Computed values

compound & symmetry & case & theory & distance from the Ni atom to its nearest neighbour, S (charge +2) [Å] & distance from the Ni atom to its nearest neighbour, S (charge +1) [Å] \\
\hline
galena (lead(II) sulfide) & Fm$\bar{3}$m & point defect Ni$_{\mathrm{i}}$ & r2SCAN+rVV10 & 2.31 & 2.19 \\